First-principles data

## NiIrP (F-43m)
r2SCAN results
volume: 13.0 Å³ per atom